Computed values

Task: estimate the SCAN result for NiPt2Ti (P4/mmm, no. 123) (remark: doubtful: it includes the strain energy of another functional's geometry).
Answer: heat of formation -0.96 eV/atom

Q: What does HSE06 give for CrTiZr2Hf2N6 (C2, no. 5) (remark: not the ground state)?
A: The heat of formation is -1.59 eV/atom.

Q: What does PBEsol give for ZnNiSi (Pmmm, no. 47)?
A: The heat of formation is -0.23 eV/atom.

Q: What does HSE06 give for WBaS4 (I4_1/a, no. 88)?
A: The heat of formation is -1.11 eV/atom.

Q: What does r2SCAN+SOC give for Sn2SeTe (P4/nmm, no. 129) (remark: doubtful: it includes the strain energy of another functional's geometry)?
A: The heat of formation is -0.31 eV/atom.

Task: estimate the MS1 result for Mo6Ta2Nb (P-31m, no. 162).
Answer: heat of formation -0.11 eV/atom

Q: What does r2SCAN give for palladium diphosphide (PdP2) (C2/c, no. 15)?
A: The heat of formation is -0.50 eV/atom.

Task: estimate the vdW-DF3-opt1 result for GaScLi2Te4 (I-4, no. 82).
Answer: heat of formation -0.78 eV/atom

Q: What does HSE06 give for MoAl4 (R-3m)?
A: The heat of formation is -0.02 eV/atom.

Task: estimate the PET-MAD-S 1.6 (machine-learned potential) result for CdRb2F4 (I4/mmm, no. 139).
Answer: heat of formation -2.79 eV/atom

Q: What does PBEsol give for Rb2LuGaBr6 (R-3)?
A: The heat of formation is -1.68 eV/atom.

Q: What does PBEsol give for La4CuZn (P4/mmm)?
A: The heat of formation is -0.11 eV/atom.

Q: What does r2SCAN+rVV10 give for VBaN2 (P4/nmm, no. 129)?
A: The heat of formation is -1.19 eV/atom.

Task: estimate the LDA result for Zn4Pb2S5Se (R3m, no. 160) (remark: doubtful: it includes the strain energy of another functional's geometry).
Answer: heat of formation -0.60 eV/atom

Q: What does HSE06 give for TiNbC2 (R3m)?
A: The heat of formation is -0.64 eV/atom.

Task: estimate the PBEsol result for SnSi3CGe3 (R3m, no. 160).
Answer: heat of formation 0.21 eV/atom

Task: estimate the PET-OMat-S (machine-learned potential) result for YHfAg4 (Cmmm).
Answer: heat of formation -0.16 eV/atom

Task: estimate the WC result for CaPb3Ga4O10 (P1) (remark: doubtful: it includes the strain energy of another functional's geometry).
Answer: heat of formation -1.75 eV/atom

Q: What does HSE06+D3(BJ) give for GaInS2Se (Cmc2_1, no. 36)?
A: The heat of formation is -0.81 eV/atom.

Q: What does r2SCAN give for GaIn2NSb2 (P-4m2, no. 115)?
A: The heat of formation is 0.07 eV/atom.

Task: estimate the SevenNet-l3i5 (machine-learned potential) result for Co2MoHf2Ta (Fmm2, no. 42).
Answer: heat of formation -0.27 eV/atom

Q: What does PET-OMat-S (machine-learned potential) give for copper germanium telluride (Cu2GeTe3) (P31m, no. 157)?
A: The heat of formation is -0.06 eV/atom.
As measured, Cu2GeTe3 (phase not stated) has a formation enthalpy of -92 kJ/mol (298 K, EMF).

Q: What does HSE06 give for GaPtLa (P6_3/mmc, no. 194) (remark: doubtful: it includes the strain energy of another functional's geometry)?
A: The heat of formation is -1.13 eV/atom.

Q: What does PET-MAD-S 1.6+D3(BJ) (machine-learned potential) give for Ga2Se5 (I4/m, no. 87)?
A: The heat of formation is -0.46 eV/atom.